Computed values

PBEsol+DMFT predicts that Zr substituting for Nb in Heusler NbCo2Al in Fm-3m (1 in 8) has a largest lasting moment of a d shell in the paramagnet of 0.597 μB and a largest instantaneous moment of a d shell of 1.711 μB.
r²SCAN predicts that S_{O} (next to 3 Hf and 3 Zr) in Hf3Zr9O4 in R32 (1 in 8) has a lattice constant a of 5.663 Å, a lattice constant c of 31.51 Å, a mean distance from the doped site to its 6 nearest neighbours of 2.448 Å and a change in volume per atom of 2.619 %.
optB88-vdW predicts that Ti2Co3Pt3 in R-3m has a magnetic moment of 0.33 μB/atom.
r2SCAN+D3(BJ) predicts that the (101) face of LaAgF4 in P4/mmm (9.9 Å film) has an electron affinity of 2.84 eV.
MACE-MPA-0 (machine-learned potential) predicts that Ca3Bi3As2PSe3 in Cm has an elastic Debye temperature of 243.4 K.
GGA-PBEsol gives neutral Mn_{i} in CoMnO3 in R-3 (40-atom cell, from the pure elements) a formation energy of 1.35 eV.
GGA-PBEsol predicts that Rb substituting for Ba (site 2 of 2) in 9R-BaRuO3 in R-3m (1 in 6) has a substitution energy of 2.91 eV.
optPBE-vdW predicts that neutral V_{Mo} in MoPt3Ni3 in P6_3/m (28-atom cell) has a density of states within about 0.4 eV of the Fermi level of 1.305 states/eV per atom.
HSE gives the (110) surface of Hf3Mn2Fe in P4/mmm (8.8 Å film) a magnetic moment of 0.96 μB/atom.
PET-OMat-S (machine-learned potential) predicts that AuInSb in F-43m has a lowest optical phonon at the zone centre (negative if imaginary) of 66.23 cm⁻¹.
r²SCAN gives ZrNb5Au2 in P-4m2 a formation energy of -0.17 eV/atom.
r²SCAN gives YSc4AlN6 in Pm a lattice constant a of 5.575 Å, a lattice constant b of 3.177 Å and a lattice constant c of 7.807 Å.
TPSS gives neutral V_{Hf} (site 2 of 2) in Pb3Hf2SnO9 in P3m1 (30-atom cell, from the pure elements) (remark: doubtful: it includes the strain energy of another functional's geometry) a formation energy of 16.23 eV.
vdW-DF-cx gives Ni_{Li} in beta-LiPb (12.5% Ni) (remark: doubtful) a density of states within about 0.4 eV of the Fermi level of 0.446 states/eV per atom.
r²SCAN gives the (110) face of ScNi2Zn in P4/mmm (4.4 Å film) a surface energy of 1.34 J/m2.
HSE predicts that AuGaTe2 in I-42d has a volume of 29.9 Å³/atom.
GGA-PBEsol predicts that triniobium germanide (Nb3Ge) in Cmcm has a density of states within about 0.4 eV of the Fermi level of 0.683 states/eV per atom and a highest zone-centre vibration of the computed cell of 259.0 cm⁻¹.
HSE12s gives the (100) face of Ba2MgAs2 in Cmc2_1 (4.5 Å film) (remark: doubtful: it includes the strain energy of another functional's geometry) a surface energy of 0.56 J/m2.
r2SCAN-L gives Cd_{In} (site 5 of 6) in Au5In6Sb4 in P1 (1 in 12) a density of states within about 0.4 eV of the Fermi level of 0.372 states/eV per atom.
HSE predicts that K4Mg4As2BiSb in I4mm has a bulk modulus of 25 GPa.
GGA-PBEsol predicts that the (110) face of Sc5Sb4S in I4/mmm (11.4 Å film) has a work function of 4.14 eV.
HSE06+D3(BJ) predicts that neutral Te_{i} in Hf3Sn2Se5Te5 in P1 (30-atom cell) has a density of states within about 0.4 eV of the Fermi level of 0.208 states/eV per atom.
HSE gives neutral V_{Zr} in HfZrPd4In2 in P-6m2 (32-atom cell, from the pure elements) (remark: doubtful: it includes the strain energy of another functional's geometry) a formation energy of 3.37 eV.
r2SCAN+rVV10 predicts that chalcopyrite AgInSe2 in I-42d has a computed widest gap near the Fermi level of 0.366 eV and a computed gap between filled and empty levels of 0.366 eV. In the lab, it shows a band gap of 1.24 eV (chalcopyrite).
DFT-LDA predicts that the (110) face of Zr3ZnIn2 in P4/mmm (6.5 Å film) (remark: doubtful: it includes the strain energy of another functional's geometry) has a surface energy of 1.64 J/m2.
GGA-PBEsol gives neutral Vac_{C} in V3C2Si in P6_3/mmc (48-atom cell) a density of states within about 0.4 eV of the Fermi level of 0.648 states/eV per atom.
r2SCAN+SOC gives the (100) face of ScHfSn in P4/nmm (8.4 Å film) a density of states within about 0.2 eV of the Fermi level of 0.959 states/eV per atom.
HSE12s predicts that the (100) face of FeCoPt4Ni2 in I4/mmm (7.6 Å film) (remark: doubtful: the cells may be in different spin or electronic states, so their differences needn't come from the stated change) has a magnetic moment of 1.24 μB/atom.
WC predicts that the (10-10) surface of MgZrAl in P-62m (13.6 Å film) (remark: doubtful: it includes the strain energy of another functional's geometry) has a surface energy of 1.67 J/m2.
HSE gives the (10-10) face of Nb2NiAl3 in P6_3/mmc (13.3 Å film) a computed band gap of 0.00 eV.
r2SCAN+SOC gives the (001) face of Pd4As in P-42_1c (8.5 Å film) a density of states within about 0.2 eV of the Fermi level of 0.615 states/eV per atom.
r²SCAN gives TaSn2 in P3_112 a lattice constant a of 5.371 Å and a lattice constant c of 7.404 Å.